| Formula | System | Theory | Rh-C bond length within the adsorbate [Å] | C-O bond length within the adsorbate [Å] |
|---|---|---|---|---|
| Rh(Me-amd)(CO) adsorbed on Rh(111) | Me-amd: N,N'-dimethylacetamidinate | rev-vdW-DF2 | 2.00 | 1.18 |